Relaxed structures from a DFT study of the aqueous cleavage of the W-O bond of WO2(OH)-OWO2OH (a cluster model of WO3) by OH⁻; 4 further explicit waters, hydrolysis

They can include metastable forms and fragments. Learned potentials proposed many of the starting structures.

The products' complex (11 H, 12 O and 2 W atoms, charge -1, singlet), relaxed in B3LYP-D4 in a continuum of water:
25
pbc="F F F"
O -2.202 2.652 -1.262
W -2.029 1.034 -0.652
O -0.471 1.795 0.911
O -3.169 1.293 0.912
O -3.054 0.055 -1.663
W 2.126 -1.187 1.457
O 3.164 0.006 0.664
O 2.963 -1.852 2.849
O 0.624 -0.373 1.983
O 1.72 -2.6 0.285
O 2.027 1.674 -1.175
O 0.158 -2.125 -1.751
O -0.351 0.488 -1.443
O -1.657 -0.939 0.61
H -3.232 0.543 1.523
H 0.552 -2.283 -2.622
H 1.146 -2.431 -0.535
H 1.955 2.552 -0.771
H 2.478 1.115 -0.493
H -0.023 -1.147 -1.707
H 0.035 1.052 1.347
H 0.504 0.981 -1.291
H -0.92 2.262 1.634
H -1.506 -1.698 0.024
H -0.838 -0.868 1.163
